Simulation summary

GGA-PBE run on HHfLuO₃ (space group P2₁) finished: ΔEf = -2.79 eV/atom
r²SCAN run on Pt₄Rb₃Tl₃ (space group Cmmm) finished: G-modulus = 9 GPa, modulus of elasticity = 25 GPa